| compound | symmetry | case | method | remark | result |
|---|---|---|---|---|---|
| α-cristobalite SiO2(101) surface with 4.9 single silanol groups per nm² | - | O atom (in a molecule with no bond to the surface; bonded to C; accepting 2 H bonds from O) of intact adsorbed benzaldehyde, coverage 0.61 per nm² | r2SCAN on r2SCAN+rVV10 geometries | - | atoms-in-molecules (AIM) charge on O in the ground state -1.20 e; QTAIM charge of O in the presence of the core hole, including the hole's charge -0.72 e; adsorbate's uptake of Bader electrons in response to core ionisation (overstates the charge transfer) 0.12 |
| titanium silicide (Ti5Si3) | No. 193 | vacancy-mediated migration of zinc, on Ti's site, paired with a vacancy of Ti | r2SCAN | this method missed its lab check | extrinsic diffusion activation energy (fixed vacancy concentration) 2.35 eV |
| (2×1)-reconstructed Si(100) with each dimer capped by one OH and one H (OH groups all on the same side of the row) | - | reaction O-H* + Ru(EtCp)2 → O-Ru(EtCp)* + EtCpH (Ru(EtCp)2 = bis(ethylcyclopentadienyl)ruthenium) at a full inhibitor layer of (dimethylamino)trimethylsilane (bound by SiMe3(NMe2) + H* → SiC3H9* + C2H7N; 3.4 per nm²), less one molecule per cell,, 1.18 nm² cell | rev-vdW-DF2//r2SCAN+rVV10 | not checked against measurements; the separated products may be too high | overall reaction energy, separated reactants to separated products 2.01 eV |
| Cl_O in amorphous In-Ga-Zn-O (In:Ga:Zn = 10:1:1) | - | mean over sites | HSE06 (relaxed in HSE06) | a learned potential made the glass; not checked against measurements; some sites trap no further electrons; some of its traps are shallow in r2SCAN, and may ionise in a larger cell | (-/+) level's depth below the conduction band minimum -0.81 eV |